| Formula | Space group | System | experiment | Method | Remark | Result |
|---|---|---|---|---|---|---|
| MgYPd4 | F-43m, cubic | - | - | mBEEF | - | formation energy -0.80 eV/atom |
| Mg2Cd2S3Se | Cm, monoclinic | - | - | revM06 | - | theoretical band gap Eg 4.36 eV |
| chalcopyrite MgSnP2 | - | - | - | DFT-HSE06 | - | theoretical band gap Eg 2.13 eV |
| K2LaBiS4 | P2/m, monoclinic | - | - | SevenNet-l3i5 (machine-learned potential) | without LO-TO splitting | ω_max(Γ) 245 cm⁻¹ |
| RbGaGeBr6 | P312, trigonal | - | - | DFT-r2SCAN | - | theoretical band gap Eg 2.30 eV |
| HfNbCN | R3m | - | - | DFT (LDA) | - | bulk resistivity × MFP, basal plane 7.778 10⁻¹⁶ Ω m²; ρλ figure of merit for c-axis transport 13.47 10⁻¹⁶ Ω m² |
| MgHfPtZn | F-43m, cubic | (001) in-plane biaxial strain of -1.5% | - | DFT (LDA) | - | near-Fermi-level density of states (DOS, window half-width ≈ 0.2 eV) 0.415 states/eV per atom; mean Fermi speed 4.142 10⁵ m/s; E_strain 3.056 meV atom⁻¹; mean in-plane stress (negative in compression) -2.180 GPa |
| Cs2SiClBr5 | I4mm, tetragonal | - | - | TASK | doubtful | orientationally averaged effective hole mass (harmonic average) 1.896 m₀ |
| KRbAl2S4 | Pm, monoclinic | - | - | SevenNet-0 (machine-learned potential) | doubtful: the cell and its end members may not have kept one structure | mixing energy relative to RbAlS2 and KAlS2 in the Ama2 structure 1.019 meV atom⁻¹ |
| Cd2Pb2P3Sb | C2, monoclinic | - | - | DFT-r2SCAN | - | calculated density 6.068 g/cm^3; mean nearest-neighbour distance 2.621 Å; unit-cell edge length a 13.72 Å; cell length b 6.138 Å; unit cell dimension c 6.197 Å; β (conventional cell) 116.5 degrees |
| NbOsP | F-43m, cubic | - | - | RPA@r2SCAN | - | formation energy -0.36 eV/atom |
| Cu2Si | Fm-3m, cubic | - | - | r2SCAN-L | - | formation energy 0.09 eV/atom |
| Hf2CoZnGe2 | P3m1, trigonal | - | - | MACE-MPA-0 (machine-learned potential) | - | isotropic shear modulus μ (Hill approximation) 71.07 GPa; Hill Young's modulus EH 182.4 GPa; stiffness matrix element C11 240.2 GPa; stiffness matrix element C12 117.4 GPa; stiffness matrix element C13 89.01 GPa; stiffness matrix element C33 202.8 GPa |
| gamma-Ge3N4 | Fd-3m | at 2.5 GPa | - | DFT-PBEsol | - | theoretical Eg^dir 2.174 eV |
| rhombohedral CdSnO3 | - | (10-10) in-plane biaxial strain of -2.4% | unstrained CdSnO3 (ilmenite, R-3): band gap = 3.07 eV | DFT-HSE06 | - | theoretical Eg^dir 2.920 eV |
| Al2Zr2Zn | I4/mmm, tetragonal | - | - | PET-MAD-S 1.6 (machine-learned potential) | - | formation energy -0.36 eV/atom |